{"formula": "*CH2 + *O → *CH + *OH on Ru(0001)", "xc": "rev-vdW-DF2", "remark": "not checked against measurements", "reaction energy E_rxn, non-interacting separate adsorbates [eV]": 0.14}
{"formula": "cubic gold", "sg": "Fm-3m", "case": "cleavage through a sheet of In on Au sites in the (111) plane, 3.39 In atoms/nm² (1 per 4 primitive surface cells), charge-neutral supercell, cleaved between atomic layers 2.38 Å apart", "xc": "r2SCAN meta-GGA", "remark": "not checked against measurements", "relaxed work of separation W_sep (both surfaces combined) [J/m^2]": 1.469}
{"formula": "gas-phase reaction InCl2(iPr-amd) → InCl2 + iPr-amd", "case": "iPr-amd: N,N'-diisopropylacetamidinato", "xc": "ωB97M(2)//PBE0-D3(BJ)", "remark": "not checked against measurements", "bond dissociation enthalpy (BDE) at 298 K [kJ mol⁻¹]": 367.6}
{"formula": "the gas-phase reaction Ru(C2H5)Cp(CO) + Si(OH)(OSiH3)3 → RuH(OSi(OSiH3)3)(C2H5)Cp(CO)", "case": "second reactant: a molecular model of a lone silanol; surface modeled: silica", "xc": "ωB97X-D3(BJ)", "Ru partial charge in the first reactant (Hirshfeld scheme) [e]": 0.29, "bond distance d(H–O) (reactant 2, reacting bond) [Å]": 0.96, "Mayer bond order in reactant 2 of the H–O bond involved in the reaction": 0.93}
{"formula": "distorted, bare (100) slab of cubic TaN", "case": "C atom (in C5H7O; bonded to H and 2 C) of reacted acetylacetone (enol) (split into C5H7O (on Ta) and OH (on Ta)), surface coverage 0.65 nm⁻²", "xc": "r2SCAN ΔSCF on r2SCAN+rVV10 geometries", "remark": "its lab check passed, but had no case like this; the thin slab distorts; the surface is metastable, as it has a lower form; the slab is probably too thin, so it may be 0.4 eV off; other products may be lower", "C 1s core-level binding energy relative to E_F (calibrated against one experimental peak) [eV]": 283.92}
{"formula": "cubic gallium arsenide", "sg": "F-43m", "case": "Si on As's site at the intrinsic stacking fault on (111), charge state -1, relative to its bulk site on the lower-energy side of the polar fault", "xc": "HSE06 on r2SCAN geometries (VASP)", "remark": "not checked against measurements; uncertain by about 0.005 eV from the potential step across the fault", "E_site (hexagonal stacking, 0.4 Å from the fault midplane toward the anion face) [eV]": 0.020, "E_seg (hexagonal stacking, 2.9 Å from the fault midplane toward the cation face) [eV]": 0.016, "relative energy of the site in a cubic-stacked layer 3.7 Å from the fault centre towards the anion-terminated face [eV]": 0.004}
{"formula": "an extra Co atom in amorphous SiO2", "case": "charge 0, mean over cells' lowest sites", "xc": "r2SCAN meta-GGA", "remark": "this method missed its lab check; a learned potential made the glass", "shortest interatomic distance from Co [Å]": 1.79}
{"formula": "transition state for conversion of NbI5 and N2H4 into Nb(NH2NH)I4 and HI by homogeneous vapor-phase protonolysis", "case": "step 2 of the 2-step path with 2S+1 = 1", "xc": "ωB97X-D3(BJ)", "r(H–I) for the bond made in the reaction [Å]": 1.72, "H-I MBO (bond formed on reaction)": 0.80}
{"formula": "the gas-phase protolysis Ni(CH2CHCH2)Cp + HI → NiCpI + CH3CHCH2", "xc": "transition-state theory with Eckart tunneling on r2SCAN-D4//ωB97X-D3(BJ)", "remark": "the same calculation in ωB97M-V missed its lab check on rates; needs a change of spin, so may be far slower", "log10 k (k in cm³ molecule⁻¹ s⁻¹, 100 °C, triplet path, high-pressure limit)": -23.7, "log10 k (k in cm³ molecule⁻¹ s⁻¹, 200 °C, triplet path, high-pressure limit)": -21.1, "log10 k (k in cm³ molecule⁻¹ s⁻¹, 300 °C, triplet path, high-pressure limit)": -19.3, "log10 k (k in cm³ molecule⁻¹ s⁻¹, 400 °C, triplet path, high-pressure limit)": -18.1}
{"formula": "gaseous AlMe3", "case": "name: trimethylaluminium (TMA)", "xc": "binary-encounter-Bethe (BEB) theory on Hartree-Fock orbitals with an ωB97M-V threshold", "remark": "not checked against measurements", "total EI cross section (10 eV) [Å²]": 0.0606, "total EI cross section (12 eV) [Å²]": 0.683, "total EI cross section (15 eV) [Å²]": 1.83, "total EI cross section (20 eV) [Å²]": 5.02, "total EI cross section (30 eV) [Å²]": 9.10, "total EI cross section (50 eV) [Å²]": 12.1}
{"formula": "amorphous indium zinc oxide with an atomic In:Zn ratio of 1:3", "case": "H atom (neighbours Zn at 1.58 Å (which has 3 O), In at 1.99 Å (5 O), Zn at 2.23 Å (3 O); nearest O at 2.77 and 2.83 Å; H at 2.15 Å) at an O vacancy holding two H (charge 0; as two H on metals; the missing O was bonded to 1 In and 3 Zn; nearest metals Zn at 1.9 Å, Zn at 2.1 Å, Zn at 2.2 Å, In at 2.3 Å and Zn at 3.0 Å)", "xc": "r2SCAN meta-GGA", "remark": "such values missed their lab check, which had only other elements; a learned potential made the glass", "²H C_Q [MHz]": 0.067, "electric field gradient asymmetry parameter": 0.42}
{"formula": "a-Al2O3 with a surface OH coverage of 7.2 per nm²", "case": "reaction [C5HF6O2]* + Mo(CO)6 → [C5HF6O2]Mo(CO)5* + CO at a full inhibitor layer of hexafluoroacetylacetone (enol) (bound by Hhfac + OH* → C5HO2F6* + H2O; 2.7 per nm²), less one molecule per cell,, slab cell with a surface area of 1.11 nm²", "xc": "rev-vdW-DF2//r2SCAN+rVV10", "remark": "not checked against measurements; one patch of a glass that a learned potential made; the slab has a lower form", "saddle-point energy relative to the isolated reactants [eV]": 1.53, "activation barrier from the adsorbed state [eV]": 1.88, "adsorbed-product state energy with respect to the isolated reactants [eV]": 1.36, "reaction energy including product desorption, relative to the separated reactants [eV]": 1.37}
{"formula": "2-dimethylaminoethanol adsorbed on α-cristobalite SiO2(101) with 4.9 single silanols per nm²", "case": "undissociated, 0.61 molecules/nm²", "xc": "rev-vdW-DF2//r2SCAN+rVV10", "remark": "the same calculation in r2SCAN+rVV10 missed its lab check", "adsorbate binding energy E_b (more negative = stronger binding) [eV]": -1.15}
{"formula": "C", "sg": "Fd-3m", "case": "vacancy of C next to a vacancy of C, charge 0, spin 1, about C2 symmetry", "xc": "HSE06 hybrid DFT", "remark": "such values missed their lab check; the ground state is unsure; may be spin-contaminated; not corrected for spin contamination", "D_SS [MHz]": 5105, "magnitude of the transverse zero-field splitting from dipolar spin-spin coupling alone [MHz]": 350}
{"formula": "pair of neutral Sc and Mo atoms in vacuum", "case": "lowest electronic state found, relative to the separated-atom limit", "xc": "scalar-relativistic r2SCAN", "remark": "not checked against measurements", "interaction energy ΔE_int at 2 Å [eV]": -1.422}
{"formula": "wurtzite gallium nitride", "case": "S_N defect, charge +1, atom: Ga with 3 N at 1.91 Å and 1 S at 2.25 Å, 2.3 Å from the defect", "xc": "r2SCAN meta-GGA", "ground-state partial charge on gallium from Bader analysis [e]": 1.55, "defect-induced change in the Bader charge on gallium [e]": -0.06}
{"formula": "Cu2O(100) (native Cu oxide model, 5.6 bridging OH/nm²) vs. a-SiO2 (4.1 OH/nm²)", "case": "initial uptake of MoCl5 after the inhibitor bis(dimethylamino)dimethylsilane (100 Pa; a layer with a one-molecule gap in each cell wherever it stays), gas-phase precursor at a pressure of 10 Pa", "xc": "transition-state theory on rev-vdW-DF2//r2SCAN+rVV10 (no better than guessing on published processes)", "remark": "this method missed its lab check on sticking probabilities; first steps on ideal surfaces, not a film's selectivity; one patch of a glass that a learned potential made; the slab has a lower form; this approach missed its lab check on selectivity; uptake on oxidised Cu may be too high", "log10 of the uptake rate on oxidised Cu over that on SiO2 at 250 °C": 6.9}
{"formula": "gas-phase dissociative electron attachment e⁻ + SnMe3(SiMe3) → SnMe3⁻ + SiMe3", "xc": "PBE0-D3(BJ)//ωB97X-D3(BJ)", "remark": "not checked against measurements", "0 K thermochemical limit for the reaction [eV]": 1.39}
{"formula": "underdense amorphous InGaZnO4 of density 5.53 g/cm³", "case": "O atom (of a hydroxyl; neighbours Zn at 2.12 Å (which has 4 O), In at 2.17 Å (5 O), In at 2.21 Å (6 O); H at 0.986 Å; 0.99 Å from the defect) at interstitial H (charge +1; as a hydroxyl; nearest metals In at 2.5 Å, Zn at 2.6 Å, In at 2.6 Å, Zn at 2.7 Å and Ga at 2.9 Å), broadening width 1 eV, energies corrected to reproduce the experimental peak in ZnO", "xc": "r2SCAN with a full core hole", "remark": "not checked against measurements; a learned potential made the glass; includes a lasting rearrangement of the glass", "σ_abs at the only O K-edge peak [Mb]": 1.30}
{"formula": "monoclinic HfO2", "sg": "P21/c", "case": "Te on O's site, on the O site with 3 Hf neighbours at a mean 2.08 Å, net spin 1 μB at charge +3 and 0 μB at charge +2, in a metastable form at charge +3", "xc": "HSE06 hybrid DFT", "remark": "it has rearranged away from the named sites; one charge is never the lowest (negative U); the host also self-traps holes; such energies were too low in their lab check", "vertical emission energy for radiative hole capture at charge state +2 [eV]": 0.90, "vertical excitation energy from the VBM to the defect level, initial charge state +3 [eV]": 2.87}
{"formula": "cubic iridium", "sg": "Fm-3m", "case": "tensile axis ∥ [100], all other σ_ij = 0", "xc": "r2SCAN meta-GGA", "remark": "past the first instability in r2SCAN", "E_strain at tensile strain ε = 12.5% [meV atom⁻¹]": 275.4, "E_strain at tensile strain ε = 15% [meV atom⁻¹]": 372.3, "E_strain at tensile strain ε = 17.5% [meV atom⁻¹]": 474.0, "E_strain at tensile strain ε = 20% [meV atom⁻¹]": 577.8, "E_strain at tensile strain ε = 22.5% [meV atom⁻¹]": 681.9, "E_strain at tensile strain ε = 25% [meV atom⁻¹]": 785.1}
{"formula": "two-step thermal ALD of Rh on Rh(211) (first CpRh(CH2=CHCH=CH2), then H2)", "case": "doses: 10 Pa for 2 s then 100 Pa for 10 s, with 5 s purges", "xc": "a mean-field microkinetic model on rev-vdW-DF2 (worse than guessing on published processes)", "remark": "this model missed its lab check; every site acts as a step edge in the model; the precursor already loosens a ligand as it lands; the model has no sink for the precursor's carbon, so any that stays limits growth; the precursor may go on decomposing, so the real window may end far lower; the film may be impure", "minimum temperature of the ALD window, scanned from 50 to 400 °C [°C]": 300}
{"formula": "w-AlN:Yb with Yb at 16.7% of cation sites", "case": "0 GPa, Al40Yb8N48 quasirandom supercell, single configuration, one polar domain", "xc": "r2SCAN meta-GGA", "remark": "not checked against measurements", "elastic stiffness constant C11 [GPa]": 329, "elastic stiffness constant C12 [GPa]": 139, "elastic stiffness constant C13 [GPa]": 120, "elastic stiffness constant C33 [GPa]": 290, "elastic stiffness constant C44 [GPa]": 102}
{"formula": "hexagonal Al-W compound Al5W", "sg": "P6_322", "case": "jump of one host Al atom into a neighboring Al vacancy, Al(2b) → Al(6g), jump distance 2.75 Å, fractional vector (0.34, 0.34, 0.25)", "xc": "DFT (PBEsol)", "remark": "not checked against measurements", "energy barrier E_b [eV]": 0.75, "backward hop barrier [eV]": 0.50}
{"formula": "InAs (F-43m) with Be replacing 3.7% of the In atoms (6.6×10²⁰ cm⁻³)", "case": "periodic doping, neutral charge state, lattice vectors held at pristine r2SCAN+rVV10 values, SOC off", "xc": "r2SCAN meta-GGA", "remark": "not checked against measurements", "number of free holes per dopant atom": 1}
{"formula": "gaseous SiCl3CH2CHCH2", "case": "10 Pa partial pressure, N2 buffer gas at 100 Pa", "xc": "unimolecular rate theory on ωB97M(2)//PBE0-D3(BJ)", "remark": "the same calculation in ωB97M-V missed its lab check on main-group rates; faster routes may be missing", "log10 of an upper bound on the total one-step unimolecular decomposition rate in s⁻¹ at 100 °C": -27.6, "log10 of an upper bound on the total one-step unimolecular decomposition rate in s⁻¹ at 200 °C": -17.8, "log10 of an upper bound on the total one-step unimolecular decomposition rate in s⁻¹ at 300 °C": -11.3, "log10 of an upper bound on the total one-step unimolecular decomposition rate in s⁻¹ at 400 °C": -6.8, "conservative (lower-bound) decomposition temperature, total one-step unimolecular rate of 0.01 s⁻¹ [°C]": 555}
{"formula": "decomposition of the HF adsorbate to F and H adatoms on molybdenum (111)", "xc": "rev-vdW-DF2", "remark": "this method missed its lab check", "activation energy from the adsorbed reactant [eV]": 0.09, "saddle-point energy with respect to the gaseous reactant [eV]": -0.44}
{"formula": "monoclinic zirconia", "sg": "P2_1/c", "case": "C_i defect, charge +1, spin 1/2, about C1 symmetry, nucleus: O with 1 C at 1.40 Å and 3 Zr at 2.18 to 2.35 Å, 1.4 Å from the atom with the most spin", "xc": "PBEsol on HSE06 geometries", "remark": "this charge is never the stable one", "¹⁷O Fermi contact term [MHz]": -5.33, "electron–nuclear dipolar coupling constant T for ¹⁷O (A∥ = A_iso + 2T) [MHz]": -13.9, "¹⁷O quadrupolar coupling constant C_Q [MHz]": -6.17, "Voronoi spin population of the atom [electrons]": 0.090}
{"formula": "gas-phase ion-pair dissociation e⁻ + RuH2(PF3)2 → RuH(PF3)2⁺ + H⁻ + e⁻", "xc": "B2GP-PLYP-D3(BJ)//ωB97X-D3(BJ)", "remark": "not checked against measurements", "0 K thermochemical limit for the reaction [eV]": 9.51}
{"formula": "AlH(NiPr2) → AlH + NiPr2 (gas phase)", "xc": "B2GP-PLYP-D3(BJ)//ωB97X-D3(BJ)", "remark": "not checked against measurements", "BDE at 0 K [eV]": 2.49}
{"formula": "bare, unpassivated (110) NiAl", "case": "C atom (bonded to H and 2 C; one of 5 alike) of intact adsorbed aniline, surface coverage 1.08 nm⁻²", "xc": "PBEsol ΔSCF on r2SCAN+rVV10 geometries", "remark": "not checked against measurements", "C 1s CLS after adding the surface's pre-adsorption work function (ref. C in gas-phase aniline, bonded to H and 2 C, non-H neighbours at 1.39 and 1.39 Å) [eV]": -0.64}
{"formula": "CHNH* → CH* + NH* on the Ni/Si-terminated NiSi(010) surface (b < a < c)", "xc": "r2SCAN+rVV10//rev-vdW-DF2", "remark": "the same calculation in rev-vdW-DF2 missed its lab check", "activation energy from the adsorbed reactant [eV]": 1.43}